- In2O3:Sb (Ia-3, [Sb] = 4.8×10²⁰ cm⁻³, 1.56% of In sites), periodic array of neutral dopants, site beside 6 O, at the undoped r2SCAN lattice, no spin-orbit coupling: r²SCAN (remark: not checked against measurements) doped-to-undoped band velocity ratio at the Fermi surface, corrected for supercell band folding 1.02, unfolded-band spectral weight at kF 93 %, Sb contribution to the band at the Fermi level 2.5 %, percentage contribution of the replaced atom to the undoped band at the Fermi level 0.9 %
- hexagonal La2O3 (space group P-3m1, #164), complex formed by Sr on the La site and Si on the La site, charge +1, spin 1/2, about C1 symmetry, nucleus: O with 5 La at 2.61 to 2.81 Å and 3 O at 2.80 to 2.98 Å, with the most spin: HSE06 (remark: a lower, rearranged state exists) l = 1 component of the spin population in the atom's PAW sphere 0.691 electrons
- antiferrodistortive SrTiO3, Mo on the Ti site, charge +2, atom: O with 1 Mo at 1.90 Å, 1 Ti at 2.08 Å and 4 Sr at 2.71 to 2.92 Å, 1.9 Å from the defect: PBEsol ΔSCF on r2SCAN geometries (remark: such values missed their lab check) O 1s core-level shift relative to the same site in the perfect crystal 0.47 eV, O 1s core-level binding energy shift relative to the average over O sites in the perfect crystal 0.47 eV
- (110)-oriented germanium with hydrogen surface termination outside the reaction site, band of the bend of SH bonded to Ge (one mode per cell) at the reacting site after the step H2S(g) → SH* + H* (at two bonded surface atoms (bare Ge and bare Ge)), 1.4 nm² cell: PBEsol (remark: not checked against measurements; the product may have lower forms) infrared intensity per cell for polarization perpendicular to the surface 0.2 km/mol
- isolated Zn adatom at the B-type step (triangular microfacet) on Au(111): transition-state theory on PBEsol with r2SCAN+rVV10's prefactor (remark: the same calculation in r2SCAN+rVV10 missed its lab check on barriers; the prefactor is assumed, and may be tenfold off) single-path rate of adatom descent at the step via atomic exchange at 25 °C 2.2e+09 s⁻¹, single-path rate of adatom descent at the step via atomic exchange at 100 °C 8.6e+09 s⁻¹, single-path rate of adatom descent at the step via atomic exchange at 250 °C 4.1e+10 s⁻¹
- a-In–Ga–Zn–O with cation ratio In:Ga:Zn = 10:1:1, O atom (bonded to 3 In; 3.97 Å from the defect) at interstitial H (charge +1; as a hydroxyl; nearest metals In at 2.5 Å, In at 2.6 Å, In at 2.6 Å, In at 2.8 Å and In at 3.1 Å): LAK on r2SCAN geometries (remark: such values missed their lab check; a learned potential made the glass; includes a lasting rearrangement of the glass) C_Q (e²qQ/h) of ¹⁷O 4.67 MHz
- amorphous In2O3 (a-In2O3), In atom (neighbours O at 2.16, 2.18, 2.19, 2.25, 2.29 and 2.46 Å; H at 2.11 Å; nearest metal In at 3.15 Å; 2.11 Å from the defect) at interstitial H (charge -1; as H on metal; nearest metals In at 2.1 Å, In at 2.2 Å, In at 2.4 Å, In at 2.5 Å and In at 3.2 Å): HSE06 on r2SCAN geometries (remark: such values missed their lab check, which had only other elements; a learned potential made the glass; usually not the lowest form at this charge; includes a lasting rearrangement of the glass) ¹¹⁵In nuclear quadrupole coupling constant (C_Q) 164 MHz, EFG asymmetry parameter η 0.61
- monoclinic HfO2, complex formed by Si on the Hf site and S on the O site, charge +1, spin 1/2, on the O site with 4 Hf at a mean 2.20 Å, about C1 symmetry, nucleus: S with 1 Si at 2.18 Å, 1 O at 2.35 Å and 3 Hf at 2.57 to 2.76 Å, part of the defect and with the most spin: HSE06 (remark: this charge is never the stable one; the isotropic part lacks core polarization) isotropic ³³S hyperfine constant 33.7 MHz, ³³S axial hyperfine coupling constant b (where A∥ = a + 2b) 52.0 MHz
- H2O2 + Ga(OH)2(OGaCl2(H2O))(H2O) → GaCl2(OOH)(H2O) + Ga(OH)3(H2O) in aqueous solution, undissociated molecules at 1 mol/L in pure water, no explicit solvent: LC-ωPBE-D3(BJ)/SMD//B3LYP-D4 (remark: checked against only a few measurements) free-energy change ΔG from reactants to products at 25 °C 58.4 kJ mol⁻¹
- CH4 on the bare IrO2(110) surface, coverage 0.83 per nm², intact: rev-vdW-DF2 (remark: the same calculation in r2SCAN+rVV10 missed its lab check; the thin slab distorts) adsorption energy E_ads (negative = exothermic) -0.67 eV
- zinc substituting for hafnium near the interface of amorphous HfO2 on amorphous InGa3Zn2O8, 5.6 Å into the amorphous HfO2 from interface 2, at a site bonded to 7 O: HSE06 (remark: one site in one model; this method missed its lab check) isotropic part of the 17O hyperfine tensor at the atom with the largest spin, charge state -1 -57.4 MHz
- non-crystalline Zr2Al2O7, one Ar atom, at one cell's bottleneck, in a ring of 4 Al, 1 Zr and 5 O atoms, centred 1.76 Å from the nearest atom of the undisturbed glass, closest contact Ar to O 2.34 Å: r2SCAN+rVV10 (remark: not checked against measurements; a learned potential made the glass; bonds of the glass change; a lower path may be missing) permeation barrier (highest point on the lowest-barrier path through the glass, relative to the free gas) 5.54 eV, Ea for diffusion (highest transition state on the easiest route through the glass vs. the most stable site) 4.31 eV, ZPE correction to the activation energy of permeation 0.04 eV
- amorphous In-Ga-Zn oxide (In:Ga:Zn = 2:1:2), O atom (bonded to 1 In, 1 Ga and 2 Zn; 3.73 Å from the defect) at an O vacancy with one H 3.5 Å away (charge -1; as H on metal; the missing O was bonded to 1 In, 1 Ga and 1 Zn; the metals nearest to the vacant site are Zn at 1.7 Å, In at 1.9 Å, In at 2.4 Å, Zn at 3.3 Å and In at 3.4 Å): r²SCAN (remark: such values missed their lab check; a learned potential made the glass; it may ionize in a larger cell; metals trap two of the electrons, and in HSE06 such forms are almost never as stable as charge +1) C_Q (e²qQ/h) of ¹⁷O 0.88 MHz, EFG asymmetry parameter η 0.82
- hydrogen-terminated InN(0001) surface, reaction NH3(g) + H* → NH2* + H2(g) (exchange with a surface group; the molecule's H atom bonds to the surface group's H atom, and the rest of the molecule stays on the surface) at a surface In atom, H on three top atoms in four, 1.30 nm² cell: HSE06-D3(BJ)//r2SCAN+rVV10 (remark: not checked against measurements; a higher saddle may lie on the way; the barrier may be largely the molecule's release from another site; the saddle covers only a later part of the step; the saddle covers only part of the step; the saddle may be that of another motion) reverse activation energy from the adsorbed products 0.31 eV
- amorphous InGaZnO4 with 6.9 OH groups/nm², C atom (bonded to H and 2 C; C-C 1.38 to 1.45 Å) of intact adsorbed Pt(MeCp)Me3, coverage 0.86 per nm²: PBEsol ΔSCF on r2SCAN+rVV10 geometries (remark: not checked against measurements; one small patch, and a learned potential made the glass; the surface is metastable, as it has a lower form; partly dissociated, with a bond stretched by over 18%; a bond of the surface opens) core-level C 1s binding-energy shift (relative to C bonded to H, 2 C and Pt in gaseous Pt(MeCp)Me3, 1.43, 1.43 and 2.33 Å from its heavy neighbours) -1.40 eV
- bare Ir(111), ordered monolayer of the phosphonic acid C7H9O3P (R-PO(OH)2 → RPO3H* + ½ H2, R = benzyl), 3.93 molecules per nm², 2 per cell: r2SCAN+rVV10 on rev-vdW-DF2 geometries (remark: this kind of calculation missed its lab check; such changes were mostly too negative) change in work function after coating (Δφ) -2.24 eV